* Rh2Ta7Lu (space group P4/mmm, tetragonal), (001) facet: DFT (r2SCAN) γ_surf 1.81 J/m^2
* Nb2CaCN2 (space group P-3m1, trigonal), (01-12) facet: DFT-PBE γ_surf 1.03 J/m^2
* Pd3MgB (space group Pm-3m, cubic), (210) facet: DFT (r2SCAN) γ_surf 1.43 J/m^2
* WC-type ZrS, (21-30) facet: DFT (r2SCAN) γ_surf 1.83 J/m^2
* GaAlTeSe (space group Fmmm), (100) surface: r2SCAN+D4 γ_surf 0.23 J/m^2
* Hg3Te2 (space group P-3m1, trigonal), (10-13) facet: DFT (r2SCAN) (remark: perhaps lowered by a distortion) γ_surf 0.03 J/m^2
* Pt2LuCa (space group Fm-3m, cubic), (111) facet: DFT (r2SCAN) γ_surf 1.14 J/m^2
* WB2P4 (space group P6_3mc, hexagonal), (0001) facet, differently terminated: DFT (r2SCAN) (remark: may be polar) γ_surf 1.73 J/m^2
* Au3Pd2Pr (space group Imm2, orthorhombic), (011) facet: DFT (r2SCAN) γ_surf 1.14 J/m^2
* Ti3Hg4C2 (space group R-3m), (0001) surface: DFT (r2SCAN) γ_surf 0.53 J/m^2
* CuRh3Ba2 (space group R-3m, rhombohedral), (0001) facet: DFT (r2SCAN) γ_surf 0.75 J/m^2
* PdBiTe (space group P2_13, cubic), (211) facet: DFT (r2SCAN) γ_surf 0.60 J/m^2
* Cs3SrSnCl7 (space group I4mm), (001) surface: r2SCAN+rVV10 γ_surf 0.15 J/m^2
* SnAuTh (space group P6_3mc, hexagonal), (10-13) facet: r2SCAN+rVV10 γ_surf 1.24 J/m^2
* AlCdAsSe (space group R3m, rhombohedral), (11-20) facet: r2SCAN+rVV10 γ_surf 0.66 J/m^2
* ScZrOs2 (space group Fm-3m), (110) surface: DFT (r2SCAN) γ_surf 2.53 J/m^2